Compound; Symmetry; Case; Theory; Result
CdCu2O3 (cadmium copper oxide); Pmmn, no. 59; at the lattice parameters of SrCu2O3; GGA-PBEsol; mean density of states in a window of roughly ±0.4 eV centred on E_F 0.350 states/eV per atom
Ta3MoO8 (tantalum molybdenum oxide); I4/mmm, no. 139; -; r2SCAN+D3(BJ)-ATM; "mean density of states in a window of roughly ±0.4 eV centred on E_F 0.469 states/eV per atom; spin polarization P close to the Fermi level 90.31 %; maximum atom-resolved spin moment 1.648 μB"